Computed values

Calculations on Zr4SeS7 (R3m) with HSE06 yield a mean electron mass of 0.33 m_e.
Calculations on a (101) slab of Rb$_4$SSe (P4/mmm) (slab thickness = 18.0 Å) with r2SCAN+D3(BJ) yield an ionization energy of 3.06 eV.
With PBEsol, we obtain for a (100) slab of AsBaGePd$_2$ (I4/mmm) (slab thickness = 4.4 Å) a surface energy of 1.07 J/m2.
Calculations on a (010) slab of AsBi$_2$La$_4$N$_2$ (C2/m) (slab thickness = 8.3 Å) with HSE06 yield a theoretical smallest direct gap of 0.389 eV.
Calculations on a Kr$_{\mathrm{i}}$ (q = 0) center in CsIO$_6$Pd (P312) (27-atom supercell, elemental reference states) with PBEsol yield a defect formation energy of 1.02 eV.
With r2SCAN, we obtain for a neutral Ti interstitial in Ti4N (Pm-3m) (35-atom cell, N-rich) a defect formation energy of 4.76 eV.
Calculations on a Ga$_{\mathrm{Cd}}$ center (site 4 of 4) in Cd$_2$MgS$_3$ (Cm) (1 out of 12) with r2SCAN yield a theoretical widest gap near the Fermi level of 2.072 eV and a theoretical gap between filled and empty levels of 0.000 eV.
With HSE12s, we obtain for an As$_{\mathrm{S}}$ center (site 1 of 3) in CdCu$_2$S$_4$Si (Pmn2$_1$) (1 out of 16) a theoretical widest gap near the Fermi level of 1.440 eV, a theoretical gap between filled and empty levels of 0.696 eV, a net spin moment of the cell of 1 μB and a largest spin moment on one atom of 0.240 μB. Experiment gives undoped CdCu2S4Si (orthorhombic, Pmn21) a band gap of 2.45 eV.
Calculations on Nb3Au2 (I4/mmm) with HSE06 yield a density of states within about 0.4 eV of the Fermi level of 0.495 states/eV per atom.
With r2SCAN, we obtain for a Na$_{\mathrm{Pb}}$ center in rock-salt lead monoselenide (doped with 3.7% sodium) a lattice constant a of 6.155 Å, a mean distance from the doped site to its 6 nearest neighbours of 3.075 Å and a change in volume per atom of -1.079 %.
Calculations on a (11$\bar{2}$0) slab of CuRh$_3$ (P$\bar{6}$m2) (slab thickness = 8.0 Å) with LDA yield a density of states within about 0.2 eV of the Fermi level of 1.478 states/eV per atom.
With PBEsol, we obtain for a (0001) slab of In$_7$Mg$_2$ (P$\bar{3}$1m) (slab thickness = 14.6 Å) (remark: doubtful: the k-mesh, or the interpolation on it, may be too coarse) a work function of 4.11 eV.
With HSE06, we obtain for a Si$_{\mathrm{Ni}}$ (q = 0) center (site 2 of 3) in AgLa$_2$Ni$_4$Si$_3$ (P$\bar{4}$m2) (30-atom supercell, elemental reference states) (remark: doubtful: it includes the strain energy of another functional's geometry) a defect formation energy of 0.21 eV.
Calculations on In3Ga2PAs4 (Cm) with HSE06 yield an energy of formation of -0.39 eV/atom.
Calculations on a P$_{\mathrm{S}}$ center in K$_2$Li$_2$SSe (P4mm) (1 out of 4) with SevenNet-0 (machine-learned potential) yield a substitution energy of 2.58 eV.
Calculations on CoO$_4$Sb (C2/c) with r2SCAN yield a mean distance from Co to its 6 nearest neighbours of 2.062 Å.